When ordered MgScMo0.5W0.5O4 (No. 12) (at 5 GPa) is calculated with HSE06 hybrid DFT (remark: not the ground state), the longest Mg–X distance (X = first-shell neighbor) is 1.964 Å and the volume change is -2.856 %.